Computed values

v2-sregTM gives TaIrP (space group Pnma) an electronic density of states near the Fermi level (within about 0.4 eV) of 0.642 states/eV per atom.
rSCAN predicts that LiPd<sub>2</sub> (space group Fd-3m, cubic) has an electronic density of states near the Fermi level (within about 0.4 eV) of 0.443 states/eV per atom.
optPBE-vdW predicts that Cu<sub>2</sub>InSn (space group P-6m2, hexagonal) (superlattice, 1/1 stacking) has an electronic density of states near the Fermi level (within about 0.4 eV) of 0.349 states/eV per atom.
LDA predicts that AsMoP (space group Pca2<sub>1</sub>, orthorhombic) (superlattice, 2/2 stacking) has an electronic density of states near the Fermi level (within about 0.4 eV) of 0.257 states/eV per atom.